First-principles data

With r2SCAN-L, we obtain for the dicopper tin trisulfide(010) surface (space group Imm2, orthorhombic) (22.8 Å thick) an electron work function of 4.75 eV.
Calculations on the (010) surface of In2Ga3As2Sb3 (space group Imm2) (8.6 Å film) with vdW-DF-cx yield an E_vac − E_VBM of 4.44 eV.
With AM05, we obtain for the Cu4Si2Ti3(10-10) surface (space group P-62m, hexagonal) (10.5 Å thick) an electron work function of 3.33 eV.
With PET-OMat-S (machine-learned potential), we obtain for a substitutional Mg impurity at the Ti site (MgTi) in NbSiTi (space group P31m, trigonal) (1 out of 9) a substitution energy E_sub of 1.27 eV.
Calculations on the La2LuO6Sc(11-20) surface (space group P-6m2, hexagonal) (3.8 Å thick) with r2SCAN+D3(BJ)-ATM yield a calculated smallest direct gap of 3.576 eV.
With SevenNet-l3i5 (machine-learned potential), we obtain for a substitutional In impurity at the Ga site (InGa) in AlCuGaHf (space group Pmmm, orthorhombic) (1 out of 8) a substitution energy E_sub of 0.88 eV.
Calculations on nickel(II) metavanadate (space group Amm2, orthorhombic) with r2SCAN+rVV10 yield a largest single-site spin moment (m_max) of 1.636 Bohr magnetons.
Calculations on AlCl2F2Rb (space group P4/mmm, tetragonal) with PET-MAD-S 1.6 (machine-learned potential) yield a G_H of 37.18 GPa, a modulus of elasticity (Hill average) of 91.33 GPa, an elastic stiffness coefficient c11 of 132.8 GPa, an elastic stiffness coefficient c12 of 21.49 GPa, an elastic stiffness coefficient c13 of 29.31 GPa and an elastic stiffness coefficient c33 of 85.74 GPa.